Simulation summary

hexagonal Zr₂In (space group #194) by LDA => density of states within about 0.2 eV of the Fermi energy 1.126 states/eV per atom
hexagonal ZrFe₆Ge₆ (space group #191), (101̄1) slab, 11.3 Å film by r2SCAN (remark: not the ground state) => density of states within about 0.2 eV of the Fermi energy 0.528 states/eV per atom, spin polarization P close to the Fermi level -19.05 %, largest on-site spin moment 2.872 μB
cubic TiV₂Mo (space group #216), (110) slab, 4.3 Å film by r2SCAN => density of states within about 0.2 eV of the Fermi energy 1.665 states/eV per atom
CaMg4Au2 (space group P42/mnm), (001) surface, 4.4 Å film by r²SCAN+SOC => density of states within about 0.2 eV of the Fermi energy 0.406 states/eV per atom
Ag₃Sn, (100) surface slab, about 9 Å thick ({11-20} on the underlying hexagonal axes), with Au for the outermost Ag by N12 (remark: doubtful) => density of states within about 0.2 eV of the Fermi energy 0.464 states/eV per atom
tetragonal GdAu₂Si₂ (space group #139), (100) slab, 4.2 Å film by PBEsol => density of states within about 0.2 eV of the Fermi energy 0.432 states/eV per atom, spin polarization P close to the Fermi level -26.82 %, largest on-site spin moment 6.960 μB
orthorhombic V₂MoGe₆ (space group #21), (001) slab, 6.6 Å film by PBEsol => density of states within about 0.2 eV of the Fermi energy 0.851 states/eV per atom, spin polarization P close to the Fermi level 4.28 %, largest on-site spin moment 1.296 μB
Y₃NiIn₅, (101̄0) surface slab, about 13 Å thick (on the ordered crystal's own axes) by r2SCAN => density of states within about 0.2 eV of the Fermi energy 0.481 states/eV per atom
half-Heusler HfRuSb, (110) slab, 4.4 Å film by r2SCAN => density of states within about 0.2 eV of the Fermi energy 1.040 states/eV per atom
tetragonal Hf₄MnRh₃ (space group #123), (110) slab, 11.4 Å film by HSE06 => density of states within about 0.2 eV of the Fermi energy 0.355 states/eV per atom
Y2Rh2Au (space group P4/mbm) by WC => density of states within about 0.2 eV of the Fermi energy 0.584 states/eV per atom
monoclinic Ti₂IrGe₂ (space group #12), (100) slab, 8.7 Å film by r2SCAN => density of states within about 0.2 eV of the Fermi energy 0.661 states/eV per atom
MnCo₄Ni₄, (100) surface slab, about 11 Å thick (on the ordered crystal's own axes), with Pd for the outermost Ni by HSE06 => density of states within about 0.2 eV of the Fermi energy 0.207 states/eV per atom, spin polarization P close to the Fermi level 1.65 %, largest on-site spin moment 4.042 μB
orthorhombic Hf₃Pt₂PdZnIn₂ (space group #38), (010) slab, 12.9 Å film by vdW-DF-cx => density of states within about 0.2 eV of the Fermi energy 0.686 states/eV per atom
monoclinic MgAgF₄ (space group #14), (001) slab, 8.1 Å film by r²SCAN+SOC => density of states within about 0.2 eV of the Fermi energy 0.730 states/eV per atom
orthorhombic Mg₂YAu (space group #63), (110) slab, 12.1 Å film by optB86b-vdW => density of states within about 0.2 eV of the Fermi energy 0.700 states/eV per atom
rhombohedral Bi₃Te₄ (space group #166) by rVV10 (remark: doubtful) => density of states within about 0.2 eV of the Fermi energy 0.512 states/eV per atom
tetragonal Au₂Zn₂In (space group #127), (100) slab, 11.7 Å film by PBEsol+SOC => density of states within about 0.2 eV of the Fermi energy 0.332 states/eV per atom
trigonal Mg₃Pd₄Al₂ (space group #164), (0001) slab, 8.4 Å film by r²SCAN+rVV10 => density of states within about 0.2 eV of the Fermi energy 0.319 states/eV per atom
MgPd3P (space group P21/m) by PBEsol => density of states within about 0.2 eV of the Fermi energy 0.419 states/eV per atom, GH 33.29 GPa, VRH-averaged elastic modulus E 91.92 GPa, νH 0.381, aggregate compressional wave velocity VP 4.616 km s⁻¹, polycrystalline transverse sound velocity 2.027 km s⁻¹
Heusler NbCo₂Al (space group #225), (110) slab, 6.3 Å film by HSE12s => density of states within about 0.2 eV of the Fermi energy 0.537 states/eV per atom, spin polarization P close to the Fermi level 28.78 %, largest on-site spin moment 1.832 μB
Sc2Au3Ag (space group P4mm), (110) surface, 12.4 Å film by HSE06 => density of states within about 0.2 eV of the Fermi energy 0.463 states/eV per atom
hexagonal RhSn (space group #194), (101̄0) slab, 10.1 Å film by MS-B86bl (remark: doubtful) => density of states within about 0.2 eV of the Fermi energy 0.311 states/eV per atom
Zr₂Nb, (100) surface slab, about 8 Å thick, with Mo for the outermost Nb by HSE06 => density of states within about 0.2 eV of the Fermi energy 0.780 states/eV per atom